When Cu5Li4 [I4/mmm] is calculated with GAM, the atomic volume is 13.9 A^3/atom.
We ran rev-vdW-DF2 on ordered ZrSnS2.5Se1.5 [P3m1] (at 2 gigapascals) and found that its atomic volume is 22.6 A^3/atom.
We ran rVV10 on C20H18F2N2O4 [P-1] (at 0.5 GPa) and found that its lattice constant a is 7.473 Å, its b-axis length is 10.81 Å, its c-axis lattice parameter is 11.01 Å, its crystal density is 1.651 g/cm^3, its mean distance to the closest neighbouring atom is 1.184 Å and its smallest first-neighbour distance of oxygen is 1.038 Å.
When Cd1 Cs2 F4 [I4/mmm] is calculated with r2SCAN meta-GGA, the E_form is -2.79 eV/atom.
We ran MACE-MPA-0 (machine-learned potential) on Ge1 Pt5 [C2/m] and found that its lowest optical-branch frequency at the BZ center (negative for an imaginary mode) is 47.11 cm^-1.
When Bi5 O12 V2 [C2/m] (FM state) is calculated with HLE17, the maximum site-projected spin moment is 0.676 Bohr magnetons.
We ran DFT (PBEsol) on Al1 O4 Os1 [P21/c] (remark: doubtful) and found that its atomic volume is 9.9 A^3/atom.
When Ba1 Fe1 O6 Rh1 [P312] (at 1.5 gigapascals) is calculated with DFT-LDA, the magnetization M is 0.13 μ_B/atom.
When Hf1 Nb2 Pd15 Si3 [Cmmm] (uniaxial strain ∥ [010]: +0.8%) is calculated with r2SCAN meta-GGA, the atomic volume is 15.4 A^3/atom.
When ordered In0.625Ga0.375Se [P3m1] is calculated with rSCAN (remark: doubtful: it includes the strain energy of another functional's geometry), the E_form is -0.66 eV/atom.
We ran PET-OMat-S (machine-learned potential) on Ag7 Pd2 [I4/mmm] and found that its C44 is 47.14 GPa, its ν_H is 0.368, its aggregate compressional wave velocity V_P is 3.670 km s⁻¹, its shear sound speed (polycrystalline) is 1.678 km s⁻¹ and its Debye temperature from elastic constants is 218.2 K.
We ran MACE-MPA-0 (machine-learned potential) on Co1 Ni1 Pd1 [Imm2] (remark: without LO-TO splitting) and found that its maximum zone-center phonon frequency (no LO-TO splitting) is 210 cm^-1.
When Cs2O (cesium monoxide) [R-3m] (at the lattice parameters of Rb2O) is calculated with DFT (PBEsol), the Hill-averaged shear modulus G_H is 5.08 GPa, the E_VRH is 13.64 GPa, the C11 is 24.66 GPa, the C12 is 11.11 GPa and the C13 is 10.66 GPa.
We ran DFT-LDA on Al4 As1 N1 P2 [Pmm2] and found that its atomic volume is 17.4 A^3/atom.
When Co1 Cu4 Pd2 [R3m] (at the lattice parameters of CoPd2Ni4) is calculated with DFT (PBEsol), the magnetization M is 0.25 μ_B/atom.
When Al2 Cl2 S1 Se1 [Pm] (uniaxial strain ∥ [010]: +2.4%) is calculated with r2SCAN+D4 (remark: doubtful), the effective mass of electrons is 0.42 mₑ.
When Al2 Bi1 In8 P8 Sb1 [Pm] ((010)-plane biaxial strain: -2%) is calculated with HSE12s, the calculated energy gap is 0.60 eV.
We ran PBEsol+DMFT on Ca1 Ge3 Mn3 O12 Si1 [R-3] (at the lattice parameters of CaCu3SiGe3O12) and found that its largest long-lived d-shell local moment in the paramagnetic state is 4.850 Bohr magnetons and its highest instantaneous on-site magnetic moment of the d electrons is 4.864 Bohr magnetons.
We ran r2SCAN meta-GGA on gamma-Nb4N3 (uniaxial strain ∥ [110]: +0.75%) and found that its strain averaged over the two transverse directions is -0.204 %.
We ran HSE06 hybrid DFT on Br4 I2 K2 Ti1 [C2/m] (at 3 gigapascals) and found that its lattice constant a is 12.86 Å, its b-axis length is 7.112 Å, its c-axis lattice parameter is 7.195 Å, its crystal density is 4.268 g/cm^3, its mean distance to the closest neighbouring atom is 2.720 Å and its smallest first-neighbour distance of iodine is 2.727 Å.
When As1 Ga6 N1 P4 [P3m1] (at 5 gigapascals) is calculated with HSE06 hybrid DFT (remark: doubtful: the run may have ended in a false, metastable or unconverged electronic or spin state), the calculated minimum direct band gap is 0.157 eV.
When Al5 Au1 Mo1 Nb1 [Pmm2] is calculated with PET-OMAD-S (machine-learned potential), the atomic volume is 15.4 A^3/atom.
We ran WC on YGeTaO6 [P312] and found that its calculated minimum direct band gap is 3.525 eV.
When Hg2 S7 Zn5 [I-4m2] ((001)-plane biaxial strain: -1%) is calculated with Stillinger-Weber (force field), the elastic strain energy is 1.125 meV atom⁻¹ and the direction-averaged in-plane stress σ_ip (positive for tension) is -0.819 GPa.
When Ir1 Ru3 Zr2 [R-3m] (biaxially strained by +1.5% in the (0001) plane, cell otherwise fixed) is calculated with HSE06 hybrid DFT, the calculated energy gap is 0.00 eV.
We ran HSE12s on In1 Ni1 Pd1 Sn1 [P4mm] (uniaxial strain ∥ [001]: -3.6%) and found that its near-Fermi-level density of states (DOS, window half-width ≈ 0.2 eV) is 0.261 states/eV per atom and its average v_F is 9.484 10⁵ m/s.
We ran rVV10 on S2 Se2 Ta1 W1 [P-3m1] (remark: without LO-TO splitting) and found that its maximum zone-center phonon frequency (no LO-TO splitting) is 387 cm^-1.
We ran r2SCAN+D4 on Cd1 Hg2 S2 Se1 [R3m] (biaxially strained by -2.25% in the (0001) plane, cell otherwise fixed) (remark: doubtful: the gap is so narrow that the bands may be crossed or inverted) and found that its calculated energy gap is 0.12 eV.
We ran EAM (force field) on Al8 Au1 [I4/mmm] ((100)-plane biaxial strain: -0.75%) and found that its atomic volume is 16.6 A^3/atom.
We ran DFT-LDA on MgPb3S2Se2 [R-3m] (remark: doubtful: it includes the strain energy of another functional's geometry) and found that its E_form is -0.71 eV/atom.
When Rh1 Sn5 U1 [P4/mmm] is calculated with PET-OMat-S (machine-learned potential) (remark: without LO-TO splitting), the maximum zone-center phonon frequency (no LO-TO splitting) is 163 cm^-1.
We ran MACE-MPA-0 (machine-learned potential) on Co5 Pd2 Pt2 [C2/m] and found that its lowest optical-branch frequency at the BZ center (negative for an imaginary mode) is 90.71 cm^-1.